Computed values

[DFT (r2SCAN)] IrRh4 (R-3m): density of states within about 0.2 eV of the Fermi level = 1.189 states/eV per atom
[DFT-PBEsol] Ti3FeIr2(110) surface (P4/mmm), 6.2 Å thin film: net moment = 0.1 μB per atom
[HISS] Au7Al3 (P63mc): density of states within about 0.4 eV of the Fermi level = 0.227 states/eV per atom
[DFT-PBEsol] Sc2ZrN2(11-20) surface (R-3m), 8.0 Å thin film: surface energy = 2.2 J/m²